PET-OMAD-S (machine-learned potential) predicts that MgScPdSn (No. 216) has a mean atomic volume of 18.9 A^3/atom.
HSE06 predicts that Ga2MoWO8F2 (P-4m2) (+0.8% uniaxial strain along [100]) has a lowest ω$_{opt}$(Γ) (< 0 if imaginary) of -28.27 cm⁻¹.
PET-MAD-S 1.6 (machine-learned potential) predicts that Ru$_2$GaP (No. 123) has an elastic stiffness constant C$_{44}$ of 64.22 GPa, an isotropic Poisson ratio (VRH) of 0.333, an aggregate compressional wave velocity V$_P$ of 5.861 km s⁻¹, a polycrystalline transverse sound velocity of 2.930 km s⁻¹ and an elastic-constant Debye temperature T$_D$ of 417.5 K.
PBEsol gives In2SnSTe2 (P3m1) a lowest ω$_{opt}$(Γ) (< 0 if imaginary) of 51.17 cm⁻¹.
PBEsol predicts that Hf2TaIrO8 (Cmm2) (remark: without LO-TO splitting) has a maximum zone-center phonon frequency (no LO-TO splitting) of 798 cm⁻¹.
r2SCAN+rVV10 gives Ru$_6$AlSi (No. 123) a mean atomic volume of 13.4 A^3/atom.
PBEsol predicts that Sc2PtCuAl4 (Amm2) (remark: without LO-TO splitting) has a maximum zone-center phonon frequency (no LO-TO splitting) of 391 cm⁻¹.
PBEsol gives Ag$_2$Sb (No. 225) (using the Rh$_2$Sb cell parameters) a DOS near E$_F$ (about ±0.2 eV) of 0.291 states/eV per atom and an average band velocity magnitude at E$_F$ of 11.56 10⁵ m/s.